First-principles data

Al4In3LuO12 in R3, rhombohedral; DFT-r2SCAN; mass density: 6.695 g cm⁻³; mean nearest-neighbour distance: 1.933 angstrom; unit cell dimension a: 5.165 angstrom; lattice parameter c: 26.39 angstrom; Lu–neighbour distance averaged over the 6 closest atoms: 2.257 angstrom; In–neighbour distance averaged over the 6 closest atoms: 2.206 angstrom